First-principles data

Within PBEsol+U+V (U and V by linear response), Sc2V4O9 (scandium vanadium oxide) (P-3c1, #165) (element: V) is found to have a PBEsol+U+V max. site moment of 1.52 μ_B.